Computed values

At the r2SCAN level, P migration by the interstitial mechanism in Si3N4 (P63/m) (β-phase, charge +1) shows a migration energy along [0 0 1] of 0.34 eV.